Simulation summary

Crystal & Symmetry & Functional & Remark & Mixing energy relative to Al and Co in the Fm$\bar{3}$m structure [meV atom⁻¹] \\
\hline
B2 AlCo & Pm$\bar{3}$m & EAM (force field) & doubtful: the cell and its end members may not have kept one structure & 68.42 \\